crystal, case, method, remark, result
a-Al2O3 (7.2 OH/nm²), "reaction O-H* + AsH3 → O-AsH2* + H2, 1.11 nm² surface unit cell, gas-phase pressure of 10 Pa", transition-state theory on ωB97M-V//r2SCAN+rVV10, "r2SCAN+rVV10 missed its lab check on sticking probabilities; a lower path may exist; a product has no bond to the surface, and might desorb; includes a surface proton's move; one patch of a glass that a learned potential made; the slab has a lower form", "log10 of the net rate per site in s⁻¹, ignoring competing reactions (150 °C) -20.6; log10 of the net rate per site in s⁻¹, ignoring competing reactions (250 °C) -16.6; log10 of the net rate per site in s⁻¹, ignoring competing reactions (350 °C) -13.9; log10 of the net rate per site in s⁻¹, ignoring competing reactions (450 °C) -11.9"
clean Mo(110) vs. amorphous SiO2 with 4.1 OH/nm², "initial uptake of MoCl5 after the inhibitor aniline (100 Pa; a full layer wherever it stays), p_precursor = 10 Pa", transition-state theory on optB88-vdW//r2SCAN+rVV10 (no better than guessing on published processes), "r2SCAN+rVV10 missed its lab check on sticking probabilities; first steps on ideal surfaces, not a film's selectivity; one patch of a glass that a learned potential made; the limits are for a further step that takes 1 s or no time; the slab has a lower form; this approach missed its lab check on selectivity; uptake on SiO2 may be too low", lower limit of log10 of the uptake rate on Mo(110) over that on SiO2 (400 °C) -1.0; upper limit of log10 of the uptake rate on Mo(110) over that on SiO2 (400 °C) 0.4
gas-phase dissociative ionization e⁻ + AlCl2(StBu) → AlCl(StBu) + Cl⁺ + 2 e⁻, -, r2SCAN-D4//ωB97X-D3(BJ), not checked against measurements, thermochemical threshold energy at 0 K 17.92 eV
cyclo[CH2CH2CH2CHCH]* -> cyclo[CH2CH2CHCHCH]* + H* on Al-terminated Al3Ta(110), -, harmonic transition-state theory on r2SCAN+rVV10//rev-vdW-DF2, the same calculation in rev-vdW-DF2 missed its lab check on barriers, log10 of the forward rate constant in s⁻¹ (200 °C) 2.8; log10 of the forward rate constant in s⁻¹ (300 °C) 4.7; log10 of the forward rate constant in s⁻¹ (400 °C) 5.9; log10 of the reaction probability per collision from the gas (300 °C) -8.5
solid Zr(C8H13O3)2(OiPr)2 (C8H13O3 has SMILES CC([O-])=CC(=O)OC(C)(C)C), "molecular crystal, C2/c, Z = 2 (primitive cell), ordered model of the disordered structure", rev-vdW-DF2, -, density 1.293 g/cm³; lattice constant along the unique axis 15.172 Å
amorphous Si3N4 with surface densities of 4.3 NH2 and 4.3 NH per nm², "reaction N-H* + HfCp(NMe2)3 → N-Hf(C5H5)(NMe2)2* + HNMe2 (HfCp(NMe2)3 = (cyclopentadienyl)tris(dimethylamido)hafnium) at a full inhibitor layer of butanoic acid (bound by nPrCOOH + NH2* → C4H7O2* + NH3; 4.3 per nm²), 1.16 nm² surface unit cell, gas-phase pressure of 10 Pa", transition-state theory on r2SCAN+rVV10, "not checked against measurements; from a constrained structure, not a true saddle; its edge-sharing tetrahedra may be unusually reactive; one patch of a glass that a learned potential made; the slab has a lower form; with estimated vibrations", Arrhenius activation energy of the reaction from the adsorbed state (250 °C) 5.46 eV; log10 of the prefactor of the reaction from the adsorbed state in s⁻¹ (250 °C) 11.0; log10 of the rate constant of the reaction from the adsorbed state in s⁻¹ (250 °C) -41.7; log10 of the reaction probability per collision (250 °C) -53.4
bare Cu(111) slab, "reaction Ru(EtCp)2 → C14H17Ru* + H* (by C-H scission; Ru(EtCp)2 = bis(ethylcyclopentadienyl)ruthenium) at a full inhibitor layer of 1,3-dimethylimidazol-2-ylidene (bound by IMe → C5H7N2* + ½ H2; 3.4 per nm²), less one molecule per cell,, supercell area of 1.48 nm²", r2SCAN+rVV10, not checked against measurements; an unconfirmed saddle, "transition-state energy (relative to the separated reactants) 0.83 eV; activation barrier (from the adsorbed state) 1.71 eV; shift of the transition-state energy by the inhibitor (inhibited less uninhibited surface, each at its best site) 0.87 eV"
gas-phase dissociative attachment (e + CoCl(NH2) → NH2⁻ + CoCl), -, ωB97M-V//ωB97X-D3(BJ), not checked against measurements, thermochemical threshold energy at 0 K 2.61 eV